Simulation summary

PET-OMat-S (machine-learned potential) run on tetragonal FeAu2Ni in P4/mmm (remark: not the ground state) finished: C44 = 75.55 GPa, Voigt-Reuss-Hill Poisson ratio ν_VRH = 0.390, polycrystalline longitudinal sound velocity = 3.700 km s⁻¹, polycrystalline shear wave velocity = 1.573 km s⁻¹, Debye temperature (elastic) = 215.6 K
DFT-PBEsol run on trigonal InAl3N4 in P3m1, +1% biaxial strain in the (0001) plane finished: theoretical direct gap E_g,dir = 1.217 eV
r2SCAN+rVV10 run on hexagonal GaVC2 in P63mc finished: mean atomic volume = 12 Å3/atom
DFT-PBE run on monoclinic Ge2SiN4 in P21/m, -3% biaxial strain in the (001) plane finished: effective mass of electrons = 0.35 m_0
DFT-PBEsol run on beta-tin nitride, started as P63 finished: density ρ = 5.897 g cm⁻³, nearest-neighbor distance averaged over all atoms = 2.030 Å, a-axis length = 8.831 Å, unit-cell edge length c = 3.436 Å, shortest Sn–X distance (X any atom) = 2.025 Å [measured: Sn3N4 (γ, spinel, Fd-3m): density = 7.42 g/cm³]
DFT-PBE run on rhombohedral zinc silicon nitride (ZnSiN2) in R3m, -1.6% biaxial strain in the (0001) plane (remark: without LO-TO splitting) finished: highest-frequency Γ mode without LO–TO splitting = 1005 cm⁻¹
DFT-PBE run on tetragonal Mg2Pb3Se5 in I4/mmm, +0.8% uniaxial strain along [100] finished: direction-averaged hole mass m_h (harmonic mean) = 0.226 m_0, E_strained − E_unstrained = 0.313 meV per atom, tension-positive uniaxial stress = 0.480 GPa
DFT-PBEsol run on orthorhombic ZnHgSeTe in Pmm2 finished: mean atomic volume = 28 Å3/atom
DFT-PBE run on ZrS2, sheet, +0.75% uniaxial strain along a shortest lattice vector finished: min. optical phonon freq. at Γ (imag. as negative) = 142.7 cm⁻¹
DFT-PBE run on BiSbSe3 in Cc, -1% biaxial strain in the (100) plane finished: mean atomic volume = 30 Å3/atom
DFT (LDA) run on rock-salt gallium telluride in Fm-3m (remark: doubtful: it includes the strain energy of another functional's geometry) finished: structural energy difference relative to the P-6m2 form = 71.49 meV per atom
GFN1-xTB (tight binding) run on cubic Ga3O4 in Fd-3m, +0.8% uniaxial strain along [001] finished: mean atomic volume = 12 Å3/atom